First-principles data

| crystal | space group | system | method | remark | result |
|---|---|---|---|---|---|
| cubic ZrN | Fm-3m, No. 225 | under (110)[1-10] shear, all other stress components relaxed | r2SCAN meta-GGA | - | bond distance r_Zr–N (bond with the largest elongation, shear strain 0%) 2.293 Å; bond distance r_Zr–N (bond with the largest elongation, shear strain 1.4%) 2.310 Å; bond distance r_Zr–N (bond with the largest elongation, shear strain 3.5%) 2.336 Å; bond distance r_Zr–N (bond with the largest elongation, shear strain 7%) 2.384 Å; bond distance r_Zr–N (bond with the largest elongation, shear strain 10.5%) 2.438 Å |
| hexagonal InN | P63mc, No. 186 | wurtzite phase, under pure shear stress on the (10-10) plane in the [-12-10] direction | DFT (PBEsol) | not checked against measurements | shear strain (engineering) at peak stress 24.5 % |
| orthorhombic Si2N2O | Cmc21, No. 36 | complex of a N-on-O antisite and B replacing Si (NO–BSi), -1 charge state, S = 1/2, symmetry close to C1 | DD-PBE0 on HSE06 geometries | - | summed spin population Σρ(B) -0.01 electrons; summed spin population Σρ(N) 0.98 electrons; summed spin population Σρ(O) 0.01 electrons; summed spin population Σρ(Si) 0.02 electrons |
| gaseous In(OH)3 | - | name: trihydroxoindium | G0W0@ωB97X-D3(BJ)//ωB97X-D3(BJ) | not checked against measurements | IE of occupied level 8, numbered from the top with degenerate levels merged 25.5 eV; IE of occupied level 9, numbered from the top with degenerate levels merged 30.4 eV |